Computed values

trigonal Fe2Ga2O5 in P-3m1, #164 by HSE06 → magnetic moment per atom 0.90 μB per atom